First-principles data

| Compound | Space group | System | Method | Remark | Result |
|---|---|---|---|---|---|
| Sn₂Si₅C | I-4, tetragonal | (001)-plane biaxial strain: +2.4% | DFT (r2SCAN) | - | calculated minimum direct band gap 0.382 eV |
| Li₃CrH₆ (lithium chromium hydride) | C2/m, monoclinic | - | vdW-DF2 | doubtful: it includes the strain energy of another functional's geometry | ΔHf -0.41 eV atom⁻¹ |
| LiZnCdGaSe₄ | I-4, tetragonal | (110)-plane biaxial strain: +0.75% | B1WC | - | calculated electronic band gap 2.36 eV |
| Ba₆AlPbSb (barium aluminum lead antimonide) | P-6, hexagonal | - | PET-OMat-S (machine-learned potential) | - | C44 13.49 GPa; Poisson's ratio (Hill) 0.280; longitudinal acoustic velocity (polycrystalline average) 2.671 km/s; polycrystalline shear wave velocity 1.477 km/s; ΘD (elastic) 137.8 K |
| Hf₂Mn₃Ga intermetallic | R-3m, rhombohedral | 5 GPa | SCAN | - | cell volume per atom 13.7 Å³ per atom |
| GaAlSb₂ (gallium aluminum antimonide) | P6₃mc, hexagonal | - | HSE06+D3(BJ) | - | calculated electronic band gap 0.00 eV |
| CdIrNiGa intermetallic | F-43m, cubic | - | DFT (PBEsol) | - | cell volume per atom 14.2 Å³ per atom |
| TaWN | P4/nmm | - | DFT (r2SCAN) | - | DOS within ~0.2 eV of EF 0.252 states/eV per atom |
| YRu₂Cd₃ intermetallic | P6/mmm, hexagonal | - | hybrid DFT (HSE06) | without LO-TO splitting | highest phonon wavenumber at q = 0 (without LO–TO splitting) 264 cm⁻¹ |
| Mg₂ZnSe₂Te | Cmc2₁, orthorhombic | - | DFT-LDA | doubtful: it includes the strain energy of another functional's geometry | ΔHf -0.91 eV atom⁻¹ |
| Na₂AuCoO₄ (sodium gold cobalt oxide) | Pm, monoclinic | - | DFT (PBEsol) | - | length of lattice vector a 3.587 Å; lattice parameter b 5.663 Å; lattice parameter c 5.784 Å; calculated density 5.439 g/cm^3; average nearest-neighbor distance 1.978 Å; β angle of the conventional unit cell 108.1 ° |
| Li₅PSe | P4/mmm, tetragonal | - | PET-OMat-S (machine-learned potential) | - | C44 45.85 GPa; Poisson's ratio (Hill) 0.169; longitudinal acoustic velocity (polycrystalline average) 6.143 km/s; polycrystalline shear wave velocity 3.876 km/s; ΘD (elastic) 513.1 K |